MoPd2 (Immm) was studied in r²SCAN, where its density of states within about 0.4 eV of the Fermi level equals 0.635 states/eV per atom.

The (010) face of La5Sn2Ge (Pbam) (19.0 Å thick film) was studied in r²SCAN, where its surface energy equals 0.93 J/m².

Ga6Sn (P4/nbm) was studied in PBEsol (remark: without LO-TO splitting), where its top optical phonon equals 207 cm⁻¹.

Within BLYP, Li2IrSi3 (P63/mmc) is found to have a density of states within about 0.4 eV of the Fermi level of 0.295 states/eV per atom.

FeNi5 (Pmmm) was studied in PBEsol, where its energy of formation equals -0.03 eV per atom.

Within rev-vdW-DF2, alpha-As2Te3 (C2/m) is found to have a computed band gap of 0.30 eV. In the lab, it shows a band gap of 1.0 eV (monoclinic, 0 K).

A neutral Sb-on-Ni antisite defect in NiSbAs (Pmn21) (24-atom simulation cell) was studied in SOGGA, where its density of states within about 0.4 eV of the Fermi level equals 0.412 states/eV per atom.

The (110) face of InGa2Sb3 (Cmc21) (8.6 Å thick film) was studied in TASK, where its computed smallest direct gap equals 1.847 eV.

The (110) surface of rock-salt SrS (Fm-3m) (6.3 Å film) was studied in HISS (remark: doubtful: it includes the strain energy of another functional's geometry), where its surface energy equals 0.98 J/m².

Within PBEsol+SOC, the (101) face of MnFeAl4 (P4/mmm) (5.6 Å thick film) (remark: doubtful) is found to have a work function of 4.28 eV.

Within MACE-MPA-0 (machine-learned potential), Fe3Co3NiPt (C2/m) is found to have an energy of formation of -0.04 eV per atom.

Cd4ZnSe3S2 (C2) was studied in PET-OMat-S (machine-learned potential), where its volume equals 27.0 Å³ per atom.

Within r²SCAN, Rh2Ni3 (R-3m) (remark: doubtful; without LO-TO splitting) is found to have a top optical phonon of 274 cm⁻¹.

A Fe-on-Co substitution (next to 9 Co and 3 Ru) in Ru2Co5Ni3 (P3m1) (20% Fe doping) was studied in PBEsol, where its lattice constant a equals 2.535 Å, its lattice constant c equals 19.92 Å, its mean distance from the doped site to its 12 nearest neighbours equals 2.487 Å and its change in volume per atom equals -0.259 %.

Within rVV10, the (100) face of ordered Mg0.75Zn0.25O (P4/nmm) (4.5 Å thick film) (remark: doubtful: it includes the strain energy of another functional's geometry) is found to have a surface energy of 2.30 J/m².

Within r²SCAN, a (001) surface slab of BaMgS2 (thickness t ≈ 9 Å (ordered-cell indices), Pb substitution at the outermost Ba sites) is found to have an ionization potential of 5.46 eV.

Within SevenNet-l3i5 (machine-learned potential), a neutral Pb vacancy (site 2 of 4) in Pb4Sn4S7Se (Pm) (relative to the pure elements, supercell of 32 atoms) is found to have a defect formation energy of 0.79 eV.

PtSeTe (P3m1) was studied in rev-vdW-DF2, where its density of states within about 0.4 eV of the Fermi level equals 0.357 states/eV per atom.

Within vdW-DF-cx, a neutral Mg vacancy (next to 6 Ag and 8 Mg) in Mg4Ag3 (R-3) (28-atom host supercell, Ag-rich regime) (remark: doubtful: it includes the strain energy of another functional's geometry) is found to have a defect formation energy of -0.02 eV.

Within PBEsol, the (110) face of Ti2V2Mn (I4/mmm) (6.4 Å thick film) is found to have a net moment of 0.21 μB per atom.

Within PBEsol, ordered InP0.125As0.875 (R3m) is found to have a shear modulus (Hill average) of 26.50 GPa, a Young's modulus (Hill average) of 68.83 GPa, an elastic constant C11 of 97.97 GPa, an elastic constant C12 of 39.43 GPa and an elastic constant C13 of 33.24 GPa.

A Mn-on-Ge substitution (site 2 of 2) in alpha-germanium nitride (1/12 substitution) was studied in optPBE-vdW, where its net spin moment of the cell equals 3 μB and its largest spin moment on one atom equals 2.523 μB.

Within r²SCAN, Ba2AuAs (Immm) is found to have a density of 7.150 g/cm³, a mean distance to the nearest neighbour of 3.454 Å and a mean distance from As to its 8 nearest neighbours of 3.454 Å.

Within PBEsol, the (001) face of HfTiSi (P4/nmm) (14.5 Å thick film) is found to have a surface energy of 2.15 J/m².

Within HSEsol, a (100) film of MoRu2Ni (about 8 Å thick ({11-20} on the underlying hexagonal axes)) is found to have a computed band gap of 0.00 eV.

A Ta-on-Ti substitution in orthorhombic calcium titanate (25% Ta doping) was studied in HLE16 (remark: doubtful), where its net spin moment of the cell equals 1.003 μB and its largest spin moment on one atom equals 0.418 μB.

Within PBEsol, a Li-on-Ga substitution in CaZn3Ga (I4mm) (1/5 substitution) is found to have a substitution energy of 0.92 eV.

Within WC, Mo2Cr3Fe (R-3m) is found to have a computed band gap of 0.00 eV.

Within PBEsol, V3Ag4 (Fmmm) (remark: doubtful: the cells may differ in a second way, such as a distortion that only some of them made, so their differences needn't come from the stated change) is found to have a density of states within about 0.4 eV of the Fermi level of 0.881 states/eV per atom.

Within TASK, a Ga-on-Sn substitution in SnSi5C6 (P-4m2) (1/4 substitution) is found to have a computed widest gap near the Fermi level of 1.608 eV and a computed gap between filled and empty levels of 0.000 eV.

Within PBEsol, the (100) face of In4GaP4As (I-4m2) (4.1 Å thick film) is found to have a surface energy of 0.56 J/m².

Ca3TaN3 (Cmcm) was studied in r²SCAN, where its mean electron mass equals 0.41 electron masses.